DFT results

MACE-MPA-0 (machine-learned potential) predicts that monoclinic In2AlSc3N6 (space group C2/m) has a GH of 114.8 GPa, an aggregate Young's modulus Y (VRH) of 285.4 GPa, a frequency of the highest optical mode at Γ in the computed cell of 593.1 cm^-1, a mixing energy relative to ScInN2 and ScAlN2 in the C2/m structure of 21.23 meV atom⁻¹, a Hill-averaged Poisson ratio of 0.243 and a polycrystalline P-wave velocity of 7.671 km s⁻¹.